First-principles data

Within DFT-PBE, LiZnN [F-43m] is found to have a C44 of 67.17 GPa, a νH of 0.204, a longitudinal sound velocity vl (polycrystalline) of 6.855 km s⁻¹, a transverse wave speed cT in a polycrystalline solid of 4.178 km s⁻¹ and a Debye temperature ΘD from the average sound velocity of 638.6 K.